Simulation summary

We ran DFT-r2SCAN on Y3PtIn3Si2 (P-62m) and found that its ε_1 at 633 nm is 9.6 and its absorptive part ε_2 of the complex permittivity for 633 nm light is 21.
When Ti8FeNi3 (P4/mmm) is calculated with DFT-r2SCAN, the number of electrons outside the atoms per formula unit is 0.42.
When Na3TiCl6 (sodium hexachlorotitanate(III)) (P21/c) is calculated with r2SCAN+U shifted to the HSE06 gap, the refractive index n at 6° from [100] (λ = 589 nm) is 1.75, the refractive index for 589 nm light polarised parallel to the b-axis is 1.76 and the index of refraction at 589 nm almost perpendicular to the ab-plane is 1.77.
When Li3Nb4O12 (P1) is calculated with DFT-r2SCAN, the K_0 is 97 GPa.
When Ba3Sn2S7 (P21/c) is calculated with r2SCAN + SOC, the energy separation of the spin-split valence bands is 0.00 meV, the valence-band spin-splitting coefficient α is 0.00 eV Å, the spin splitting Δ_CB is 0.00 meV and the spin-splitting coefficient α for conduction electrons is 0.00 eV Å.
When MnTiS4 (P2/m) is calculated with DFT-HSE06, the calculated smallest direct gap is 0.71 eV.
We ran DFT-HSE06 on Na2U2VS6 (C2/m) and found that its calculated energy band gap is 1.73 eV.
We ran r2SCAN+U on VF3 (vanadium(III) fluoride) (C2/c) and found that its conduction-band effective mass at 11° from the normal to the (001) plane is 16 m_e, its electron effective mass at 11° from the a axis is 17 m_e and its m_e* along b is 20 m_e.
We ran DFT-r2SCAN on CsHgZnF6 (Imma) and found that its μ_0M is 0.072 T and its spin polarisation at the Fermi level is -68 %.
When Sc2AgSn4 (I4/mmm) is calculated with DFT-r2SCAN, the plasma frequency ω_p is 5.36 eV, the root mean square (RMS) electron velocity on the Fermi surface is 7.74 ×10⁵ m/s, the electrical resistivity times electron MFP is 14.4 ×10⁻¹⁶ Ω m², the plasma frequency along the direction where it is lowest is 4.60 eV, the largest principal plasma frequency is 5.70 eV and the product of resistivity and electron mean free path along the most favourable axis is 13.4 ×10⁻¹⁶ Ω m².
When KTlSiSe3 (C2/m) is calculated with r2SCAN+rVV10, the energy spacing of the two uppermost valence bands is 0.12 eV.
When MgNiCuIn (F-43m) is calculated with DFT-r2SCAN, the mean Bader charge on magnesium atoms is 1.59 e, the mean Bader charge on nickel atoms is -0.86 e, the mean Bader charge on copper atoms is -0.63 e and the mean Bader charge on indium atoms is -0.09 e.
When BaNd2ZnO5 (I4/mcm) is calculated with DFT-r2SCAN, the electron density-of-states effective mass is 0.84 m_e, the effective conduction band density of states (300 K) is 1.9e+19 per cm³, the CB1–CB2 separation is 0.96 eV, the hole effective mass m_p* is 1.5 m_e, the valence-band density-of-states effective mass is 2.5 m_e and the effective density of states in the valence band at room temperature is 1e+20 per cm³.
When TiNb4Zn (P4/mmm) is calculated with DFT-r2SCAN, the mean Bader charge on titanium atoms is 0.85 e, the mean Bader charge on niobium atoms is -0.05 e and the mean Bader charge on zinc atoms is -0.65 e.
We ran DFT-r2SCAN on HfVAl2 (P4/mmm) and found that its Hf 5d contribution to N(E_F) in states per eV per Hf atom is 0.41, its V 3d contribution to N(E_F) in states per eV per V atom is 0.88 and its Al 3p contribution to N(E_F) in states per eV per Al atom is 0.15.
We ran DFT-r2SCAN on PtRh2S4 (Fd-3m) and found that its heat of formation is -0.52 eV per atom.